Calculated properties

Q: What does RPBE give for diffusion of B along the fcc Cu Σ5 (210)[001] symmetric tilt GB (remark: the same calculation in r2SCAN missed its lab check; may depend on the cell's width)?
A: The activation energy for migration of interstitial B along [12̄0] is 1.20 eV.